{"compound": "NiSi", "space_group": "Pnma", "system": "MnP-type structure, axes b < a < c, in compression along [001], other stresses relaxed", "method": "r²SCAN", "interatomic distance of the Si-Si neighbours stretched most by the load at 0% strain in compression [Å]": 2.646, "interatomic distance of the Si-Si neighbours stretched most by the load at 0.8% strain in compression [Å]": 2.652, "interatomic distance of the Si-Si neighbours stretched most by the load at 2% strain in compression [Å]": 2.662, "interatomic distance of the Si-Si neighbours stretched most by the load at 4% strain in compression [Å]": 2.680, "interatomic distance of the Si-Si neighbours stretched most by the load at 6% strain in compression [Å]": 2.700, "interatomic distance of the Si-Si neighbours stretched most by the load at 8% strain in compression [Å]": 2.727}
{"compound": "PbAl5Ba5", "space_group": "P-6m2, no. 187", "system": "geometry optimized at the r²SCAN level", "method": "LAK + Boltzmann transport with a constant relaxation time", "remark": "the same calculation in r2SCAN missed its lab check on Hall coefficients for a constant mean free path", "low-field Hall coefficient R_0 for H ∥ a at T = 295 K [×10⁻¹⁰ m³/C]": 9.85, "ordinary part of the weak-field Hall coefficient at 295 K for H//c (R_H < 0 if electron-like) [×10⁻¹⁰ m³/C]": -13.4, "ordinary R_H at 295 K (low-field limit, directional average, negative if electron-like) [×10⁻¹⁰ m³/C]": 2.10}